r²SCAN+rVV10 predicts that a single Zr adatom on Mo(211) (remark: the slab's magnetism may be an artefact) has a distance to the nearest Mo atom (at the easiest hop's saddle) of 2.57 Å, a height above the clean surface's outermost atom (at the easiest hop's saddle) of 1.30 Å, a Bader charge (at the easiest hop's saddle) of 0.85 e and a magnitude of its Hirshfeld spin moment (at the easiest hop's saddle) of 0.05 μB.